* Ag2Sc2Y (Cmcm, orthorhombic): DFT-r2SCAN electrons per atom (filled shells, Y 4d) 2.2, band centre from the Fermi level (filled shells, Y 4d) -1.64 eV, electrons per atom (filled shells, Sc 3d) 1.8, band centre from the Fermi level (filled shells, Sc 3d) -1.16 eV, electrons per atom (filled shells, Ag 4d) 9.7, band centre from the Fermi level (filled shells, Ag 4d) -5.29 eV
* GaInAu2Ca (P4/nmm, tetragonal): DFT-r2SCAN reflectance (450 nm) 61 %, reflectance (550 nm) 75 %, reflectance (633 nm) 73 %, reflectance (650 nm) 73 %
* NbLuRa2O6 (Fm-3m, cubic): DFT-r2SCAN electron effective mass 0.78 electron masses
* Ga4Pd3Ba2Ge (P-4m2, tetragonal): DFT-r2SCAN permittivity at 633 nm (ε1) -12, permittivity at 633 nm (ε2) 18
* Cu2TlS2 (I4/mmm, tetragonal): DFT-r2SCAN mean Bader basin volume (Tl) 27.4 Å³, mean Bader basin volume (Cu) 11.8 Å³, mean Bader basin volume (S) 22.6 Å³
* ZrNa2Cs2Te4 (C222, orthorhombic): r2SCAN+rVV10 hole mass (along b) 0.73 m_e, hole mass (along a) 1.1 m_e, hole mass (along c) 1.3 m_e
* GaAu2Y3 (P4/mmm, tetragonal): DFT-r2SCAN (remark: metallic, and in good metals electrons carry most of the heat) electronic thermal conductivity by Wiedemann Franz at 300 K 18 W/(m K), bulk over shear modulus 2.34, longitudinal sound speed 3.89 km/s, transverse sound speed 2.03 km/s, mean sound speed 2.27 km/s, Debye temperature 238 K, minimum lattice thermal conductivity 0.55 W/(m K)
* AuRb5F8 (I-4, tetragonal): DFT-r2SCAN volume 20.4 Å³ per atom